First-principles data

We ran HSE on a (010) slab of Rb₂ZrCl₄Br₂ (space group C2/m) (10.9 Å film) and found that its electron affinity χ is 3.3 eV.